the gas-phase reaction MoO2Br2 + Si(NH2)(OSiH3)3 → MoO(OSi(OSiH3)3)(NH2)Br2, second reactant: a molecular model of an amino group on oxide; surface modeled: silicon oxynitride | transition-state theory with Eckart tunneling on ωB97M-V//ωB97X-D3(BJ) (remark: not checked against measurements; another of the model's groups binds in the highest saddle, which may lie too low) | log10 rate constant (cm3 molecule-1 s-1, 100 °C, high-P limit): -21.1 | log10 rate constant (cm3 molecule-1 s-1, 200 °C, high-P limit): -20.6 | log10 rate constant (cm3 molecule-1 s-1, 300 °C, high-P limit): -20.2 | log10 rate constant (cm3 molecule-1 s-1, 400 °C, high-P limit): -19.9